Computed values

ordered Mg0.2Hg0.4Zn0.4Te in R3m; HSE; theoretical minimum vertical band gap: 1.029 eV
SbNSe in P21/c, under biaxial strain of +2% in the (001) plane, other dimensions fixed; r²SCAN+D3(BJ) (remark: doubtful); electron effective mass m*: 0.72 m0